Compound, System, Functional, Remark, "ΔE_seg for the most stable segregation site, bulk Ir substitutional reference (negative = attractive) [eV]"
Cu-doped Σ9 (221)[1-10] symmetric tilt grain boundary of fcc Ir, one solute atom per 0.89 nm², RPBE, the same calculation in r2SCAN missed its lab check, -0.21